Calculated properties

r2SCAN meta-GGA predicts that orthorhombic La2CeO5 [Pbam, no. 55] has a calculated energy gap of 2.20 eV.
HSE06 hybrid DFT gives beta-PtI2 a calculated energy gap of 1.99 eV.
DD-r²SCANH with spin-orbit coupling gives InOF [Fddd] a calculated energy gap of 4.55 eV.
HSE06 hybrid DFT predicts that hexagonal Th2ZrS6 [P-62m, no. 189] has a calculated energy gap of 0.70 eV.
r2SCAN meta-GGA predicts that SrCa2N2 [Pbcn] has a calculated energy gap of 1.62 eV.
DD-r²SCANH gives trigonal NaMg2PCl2 [P-3m1, no. 164] a calculated energy gap of 4.29 eV.
DFT (PBE) gives Ba3Fe4O8Br2 [R-3] a calculated energy gap of 1.79 eV.
HSE06 hybrid DFT predicts that orthorhombic LaSbF8 [Cccm, no. 66] has a calculated energy gap of 6.80 eV.
HSE06 hybrid DFT predicts that KLi2BAs2 [I4/mmm] has a calculated energy gap of 1.92 eV.
HSE06 hybrid DFT gives Sr5CaPb3 [P4/nmm] a calculated energy gap of 0.82 eV.
r2SCAN meta-GGA predicts that rhombohedral ZrTaO3F3 [R3, no. 146] has a calculated energy gap of 4.25 eV.
In the lab, Cs2Cd3Te4 (Ibam) shows a band gap of 2.45 eV (single crystal, direct, undoped). HSE06 hybrid DFT gives orthorhombic Cs2Cd3Te4 [Ibam, no. 72] a calculated energy gap of 2.49 eV.
r2SCAN meta-GGA gives hexagonal CaGaGe [P6_3/mmc, no. 194] a calculated energy gap of 0.00 eV.
As measured, BiOCl (P4/nmm) has a band gap of 3.19 eV. DD-r²SCANH with spin-orbit coupling predicts that tetragonal BiOCl [P4/nmm] has a calculated energy gap of 3.76 eV.
HSE06 hybrid DFT gives orthorhombic Na2CuCdF7 [Imma, no. 74] a calculated energy gap of 2.98 eV.
HSE06 hybrid DFT predicts that orthorhombic LiPO3 [Aem2, no. 39] has a calculated energy gap of 7.47 eV.
r2SCAN meta-GGA gives Rb2LiGaF6 [P-3m1] a calculated energy gap of 7.36 eV.
HSE06 with spin-orbit coupling gives BaSrCaP2 [P3m1] a calculated energy gap of 2.14 eV.
HSEsol predicts that tetragonal Ra2SbBr [I4_1/amd, no. 141] has a calculated energy gap of 1.04 eV.
HSE06 hybrid DFT gives triclinic Cs34Sr7S24 [P1, no. 1] a calculated energy gap of 2.93 eV.
r2SCAN meta-GGA predicts that orthorhombic Li4Eu3Sb4 [Immm, no. 71] has a calculated energy gap of 0.00 eV.
DFT (PBE) predicts that monoclinic Rb2CoI4 [P2_1/m, no. 11] has a calculated energy gap of 0.93 eV.
HSE06 hybrid DFT predicts that orthorhombic K2CdO2 [Pbcn, no. 60] has a calculated energy gap of 2.73 eV.
HSE06 hybrid DFT gives tetragonal TiW2O6 [P4_2/mnm, no. 136] a calculated energy gap of 0.00 eV.
HSE06 hybrid DFT gives BiCdO2Cl [P21/m] a calculated energy gap of 4.18 eV.
r2SCAN meta-GGA predicts that triclinic CsMnAu5Zn2 [P1, no. 1] has a calculated energy gap of 0.00 eV.
HSE06 hybrid DFT predicts that Lu3(PO4)F6 [C222] has a calculated energy gap of 7.48 eV.
HSE06 hybrid DFT predicts that orthorhombic BaBiO2I [Cmcm, no. 63] has a calculated energy gap of 3.95 eV.
r2SCAN meta-GGA gives tetragonal HfSiTe [P4/nmm, no. 129] a calculated energy gap of 0.00 eV.
HSE06 hybrid DFT predicts that tetragonal RbCo2O4 [I-4, no. 82] has a calculated energy gap of 2.47 eV.
HSE06 hybrid DFT predicts that triclinic Hg5Al2I2Cl6 [P-1, no. 2] has a calculated energy gap of 1.66 eV.
r2SCAN meta-GGA predicts that monoclinic KTiTaO5 [P2_1/m, no. 11] has a calculated energy gap of 3.59 eV.